Calculated properties

Ta5 V1 W2 (I4/mmm); DFT-r2SCAN; Ta 5d PDOS per atom integrated over occupied states 4.0; tantalum 5d band centre (filled states only, Fermi level at zero) -1.93 eV; V 3d PDOS per atom integrated over occupied states 3.8; vanadium 3d band centre (filled states only, Fermi level at zero) -1.33 eV; W 5d PDOS per atom integrated over occupied states 5.0; tungsten 5d band centre (filled states only, Fermi level at zero) -2.09 eV
In1 Sn5 Te6 (C2/m); r2SCAN+rVV10; Te 5s PDOS per atom integrated over occupied states 1.8; tellurium 5s band centre (filled states only, Fermi level at zero) -11.49 eV; Te 5p PDOS per atom integrated over occupied states 4.3; tellurium 5p band centre (filled states only, Fermi level at zero) -3.03 eV